Compound & Symmetry & System & Theory & γ_surf [J/m²] \\
\hline
(010) ordered Hg0.5Zn0.5S surface & Pmc21, #26 & 13.8 Å film & HSE06 hybrid DFT & 0.22 \\